DFT results

Calculations on LaSb₂O₄Cl (space group P4/mmm, tetragonal) with MACE-MPA-0 (machine-learned potential) yield an elastic constant C11 of 154.3 GPa, an elastic constant C12 of 84.90 GPa, an elastic constant C13 of 35.52 GPa, an elastic constant C33 of 94.32 GPa and an elastic constant C44 of -15.87 GPa. With PET-MAD-S 1.6 (machine-learned potential), we obtain for Ag5F4I (space group I4/m) an elastic constant C11 of 80.83 GPa, an elastic constant C12 of 66.54 GPa, an elastic constant C13 of 27.54 GPa, an elastic constant C33 of 79.70 GPa and an elastic constant C44 of -8.67 GPa.